First-principles data

compound & space group & system & method & ΔE_sub [eV] \\
\hline
C1 Ga1 V2 & P6₃/mmc, #194 & germanium incorporated on the gallium sublattice, 1 in 8 & PET-MAD-S 1.6 (machine-learned potential) & 0.16 \\
ordered AgGaSe₁.₅Te₀.₅ & C2, #5 & phosphorus incorporated on the selenium sublattice (site 1 of 2), 1 in 12 & PET-OMat-S (machine-learned potential) & 0.97 \\
Al3 Cu1 Pt4 Sr2 & P4̄m2, #115 & zinc incorporated on the aluminum sublattice (4-fold site), 1 in 12 & HSE06 & 0.56 \\
AlB2-type scandium diboride & - & chlorine incorporated on the boron sublattice, 1 in 16 & r2SCAN+SOC & 3.08 \\